phosphosilicate glass (P/Si molar ratio 0.125, simulated as Si32P4O74), reaction Si-O + H2S → Si-SH + H-O of one molecule with one Si-O bond, at one 1.62 Å bond picked for a low transition state, with the attacked Si bonded to 4 O, and the leaving O to 2 Si at an angle of 132° to the bond, at the transition state | r2SCAN+rVV10 (remark: the glass is a bond-switching model) | imaginary wavenumber with the rest of the glass held still 996 cm-1 | distance from the attacked Si to the leaving O 1.91 Å | distance from the attacked Si to the molecule's S 2.32 Å | distance from the molecule's S to the transferred H 1.57 Å | distance from the leaving O to the transferred H 1.29 Å